Simulation summary

With PBEsol on r2SCAN geometries, we obtain for a-SiO₂ with one OH per six Si and one extra Y atom (charge 0, mean over cells' lowest sites) (remark: not checked against measurements; the glass is a bond-switching model) a solution energy with respect to elemental bulk Y of -0.99 eV and a formation energy with μ_Y set to the energy of an isolated Y atom of -5.60 eV.
Calculations on gold at the nitrogen position in NbN (P-6m2) (chemical potentials bounded by the elemental phases or spontaneous vacancy formation, competing compounds not considered) with r²SCAN (remark: not checked against measurements) yield a dissolution energy of Au from bulk Au (Nb-rich) of 8.50 eV and a dissolution energy of Au from bulk Au (N-rich) of 11.16 eV.
With optB86b-vdW, we obtain for a stack of MoS2, MoS2 and WS2 (bottom to top) in AbA BcB CaC stacking (sites lettered from the bottom, anions in capitals, strained to a common lattice) (remark: not checked against measurements; this method probably binds layers somewhat too strongly) an interlayer adhesion energy per interface of 25.13 meV/Å^2.
With harmonic transition-state theory on optB88-vdW//rev-vdW-DF2, we obtain for the surface reaction CH₃C(ads) + O(ads) → CH₂C(ads) + OH(ads) on Ir(100) (remark: the same calculation in rev-vdW-DF2 missed its lab check on barriers) a log10(kf/s⁻¹) at 200 °C, per site at unit coverages of 3.4, a log10(kf/s⁻¹) at 300 °C, per site at unit coverages of 4.8, a log10(kf/s⁻¹) at 400 °C, per site at unit coverages of 5.9 and a log10 of the reverse rate constant in s⁻¹ at 300 °C, per site at unit coverages of 6.7.
With optB88-vdW//rev-vdW-DF2, we obtain for AlH₃(N(CH₃)₃)* → AlH₃* + N(CH₃)₃* on Ru(0001) precovered with 9.8 O per nm² (1.02 nm² cell) (remark: the same calculation in rev-vdW-DF2 missed its lab check on clean surfaces' barriers; the barrier may be too high, as the path starts above the reactants' lowest state) a transition-state destabilisation relative to the clean surface, both energies referenced to the gas (positive = less stable) of 0.70 eV.
With rev-vdW-DF2, we obtain for solid Nb(C9H18N)4 (C9H18N has SMILES CC(C)(C)C(=[N-])C(C)(C)C) (molecular crystal, space group Pnna, 4 formula units per primitive cell) a mean bond length ⟨d(Nb–N)⟩ of 1.941 angstrom, a nearest H–H distance between neighbouring molecules of 2.00 angstrom, an intermolecular d_min(C···H) of 2.91 angstrom and a nearest C–C distance between neighbouring molecules of 3.69 angstrom.
With r2SCAN+rVV10, we obtain for rocksalt-structured ZnO with substitutional Mn at a cation fraction of 8.33% (stress-free, one quasi-random Zn44Mn4O48 cell) a cell volume divided by the number of cation sites of 19.44 Å³ and a total magnetic moment of the cell (spin only, ferromagnetic initialization) of 20 μB.
With HSE, we obtain for interstitial C near the interface of SiO2 on Si3N4 (1.3 Å into the amorphous SiO2 from interface 2, bonded to 1 N + 1 O + 1 Si at charge +2, bonded to 1 O + 2 Si at charge -2, Fermi level at the VBM of amorphous Si3N4, against graphite) (remark: one site in one model; the defect moves or rebonds away from this site; not checked against measurements) a defect formation energy E_f for q = 0 of 2.66 eV.